[PBEsol] SrTiO3 (perovskite), (001) film coherently strained by -1% in plane, I4cm, pseudocubic frame with a ≤ b, monodomain at 0 K and fixed strain (remark: the same calculation in r2SCAN+rVV10 missed its lab check; functionals disagree on how polar it is; seems to include a switch that may be irreversible; the cell is polar, so this may be a frozen ferroelectric's response; omits the quantum motion that keeps real SrTiO3 non-polar): relative permittivity normal to the film between −1 and +1 MV/cm = 281, induced OOP polarization at 1 MV/cm (dielectrically stiffer sense) = 6.39 μC cm⁻², out-of-plane energy storage density at 1 MV/cm (stiffer polarity) = 2.89 J/cm³
[r2SCAN+rVV10 with PBEsol's Born charges and ε∞] (100)-oriented TiO2/SiO2 superlattice in the rutile structure, 7 then 1 cation planes per repeat, cell relaxed to zero stress and then held fixed, P2/m symmetry, axes referred to ideal rutile, one domain, 0 K (remark: this method missed its lab check; undoped rutile TiO2 comes out much too soft): relative permittivity perpendicular to the layers, evaluated between ±1 MV/cm = 77.6, polarization change ΔP⊥ under 1 MV/cm applied normal to the layers = 6.78 μC cm⁻², stored energy density U at 1 MV/cm along the stacking direction = 3.36 J/cm³
[LDA] RP Sr3Ti2O7, (001) film at -2% biaxial strain, space group Ccce, the ideal Ruddlesden-Popper cell's axes a ≤ b, single domain at 0 K and fixed strain (remark: the same calculation in r2SCAN+rVV10 missed its lab check): relative permittivity normal to the film between −1 and +1 MV/cm = 31.8, out-of-plane ΔP at 1 MV/cm = 2.73 μC cm⁻², stored energy density U (E = 1 MV/cm, out of plane) = 1.37 J/cm³
[r2SCAN+rVV10 with PBEsol's Born charges and ε∞] (110)-oriented TiO2/GeO2 superlattice in the rutile structure, 3 and 1 cation planes in turn, stress-free, space group Pmmm, the ideal rutile cell's axes a ≤ b, single domain at 0 K and fixed strain (remark: this method missed its lab check; undoped rutile TiO2 comes out much too soft): relative permittivity perpendicular to the layers, evaluated between ±1 MV/cm = 50.0, polarization change ΔP⊥ under 1 MV/cm applied normal to the layers = 4.34 μC cm⁻², stored energy density U at 1 MV/cm along the stacking direction = 2.18 J/cm³
[r2SCAN+rVV10 with PBEsol's Born charges and ε∞] SrSnO3 (perovskite), biaxially strained (001) film, ε = +3%, Pnma structure, apc ≤ bpc, single domain, clamped (constant strain), T = 0 K (remark: not checked against measurements): relative permittivity normal to the film between −1 and +1 MV/cm = 15.6, out-of-plane ΔP at 1 MV/cm = 1.29 μC cm⁻², stored energy density U (E = 1 MV/cm, out of plane) = 0.65 J/cm³
[LDA] perovskite SrTiO3 with 1 La and 1 Li both substituting for Sr per 8 formula units, lowest arrangement found, stress-free, space group Amm2, pseudocubic axes a ≤ b ≤ c, single domain at 0 K and fixed strain (remark: the same calculation in r2SCAN+rVV10 missed its lab check; the cell is polar, so this may be a frozen ferroelectric's response; omits the quantum motion that keeps real SrTiO3 non-polar): εr along a between E = −1 and +1 MV/cm = 114, field-induced polarization along a at 1 MV/cm = 10.02 μC cm⁻², a-axis stored energy density U at 1 MV/cm = 4.77 J/cm³
[LDA] (Al + Ta)-doped rutile TiO2 (8-f.u. cell, Ti sites substituted with 1 Al and 1 Ta), single-domain epitaxial (110) film at 0 K, biaxial strain of -2%, fixed cell, most stable of the arrangements tested, Cm phase, ideal rutile frame with a ≤ b (remark: the same calculation in r2SCAN+rVV10 missed its lab check; for one orientation of the dopants; the cell is polar, so this may be a frozen ferroelectric's response; undoped rutile TiO2 comes out much too soft): relative permittivity normal to the film between −1 and +1 MV/cm = 101, induced OOP polarization at 1 MV/cm (dielectrically stiffer sense) = 7.98 μC cm⁻², out-of-plane energy storage density at 1 MV/cm (stiffer polarity) = 3.97 J/cm³
[LDA] YAlO3 (perovskite), fully relaxed Pnma, axes apc ≤ bpc ≤ cpc, single-domain response at 0 K and constant strain (remark: not checked against measurements): εr along c between E = −1 and +1 MV/cm = 16.3, induced polarization along c at 1 MV/cm = 1.35 μC cm⁻², energy stored per unit volume in a 1 MV/cm field parallel to c = 0.68 J/cm³